Computed values

Q: What does HSE06 on r²SCAN geometries give for an In atom (bonded to 5 O; 3.79 Å from the defect) at interstitial H (charge +1; as a hydroxyl; nearest metals Zn at 2.5 Å, Zn at 2.6 Å, In at 2.7 Å, Zn at 2.9 Å and Zn at 3.0 Å) in amorphous InGaZnO<sub>4</sub> cooled from the melt at 3 K/ps (remark: such values missed their lab check, which had only other elements; a learned potential made the glass)?
A: The ¹¹⁵In C_Q is -154 MHz.

Task: estimate the LAK on r²SCAN geometries result for an In atom (bonded to 4 O; 2.96 Å from the defect) at an O vacancy (charge +2; the missing O was bonded to 4 In; nearest metals In at 2.1 Å, In at 2.2 Å, In at 2.9 Å, In at 3.0 Å and In at 3.9 Å) in amorphous In2O3 (remark: such values missed their lab check, which had only other elements; a learned potential made the glass).
Answer: ¹¹⁵In C_Q -286 MHz